Calculated properties

fluorinated wurtzite-phase ZnO(10-10) carrying 11.9 F/nm², surface Zn atom (bonded to 2 O and 2 F, and to O of the adsorbate; 2.6 Å below the adsorbate-free surface's top heavy atom) beside reacted hexafluoroacetylacetone (enol) (split into C5HF6O2 (on Zn) and H (on O)), at a coverage of 0.75/nm² | r2SCAN ΔSCF on r2SCAN+rVV10 geometries (remark: its lab check passed, but had no case like this; the surface is metastable, as it has a lower form; other products may be lower) | core-level Zn 2p3/2 binding-energy shift (relative to the substrate's own line): 0.76 eV | initial-state part of the Zn 2p3/2 shift (relative to the substrate's own line): 0.22 eV | final-state (screening) part of the Zn 2p3/2 shift (relative to the substrate's own line): 0.54 eV